DFT results

Within r2SCAN+rVV10, a surface Si atom (bonded to O and 2 C, and to F of the adsorbate; 1.4 Å below the adsorbate-free surface's top heavy atom; one of 2 alike) beside reacted ClF3 (split into CH3Cl (with CH3 from the slab, with no bond to the surface), CH3F (with CH3 from the slab, with no bond to the surface) and 2 × F (on Si)) on trimethylsilylated α-cristobalite SiO2(101) (2.4 OSiMe3/nm², 2.4 OH/nm²) (0.61 nm⁻² coverage) (remark: one of several forms of this termination; other products may be lower) is found to have a bonded Si–O distance of 1.65 Å, a d_min(Si–C) of 1.84 Å, a d_max(Si–C) of 1.85 Å and a d(Si–F_ads) of 1.61 Å.